Computed values

When Au at the Zn position (Au_Zn) in magnesium tin zinc oxide (Mg2SnZnO4) (space group Pmm2) (1/4 substitution) is calculated with rVV10 (remark: doubtful), the ΔE_sub is 1.88 eV.

We ran HSE on Sn at the Sb position (Sn_Sb) (site 1 of 2) in Ca8Sb5Te (space group I-4) (1/10 substitution) and found that its ΔE_sub is 1.58 eV.

When Pb at the Ga position (Pb_Ga) in intermetallic Zr6FeGa2 (space group P-62m) (1/6 substitution) is calculated with r²SCAN+SOC, the ΔE_sub is 0.45 eV.

When Sc substituting for Ti in Ca2TiIr3 (space group P63/mmc) (1 in 6) is calculated with PET-OMat-S (machine-learned potential), the ΔE_sub is 0.07 eV.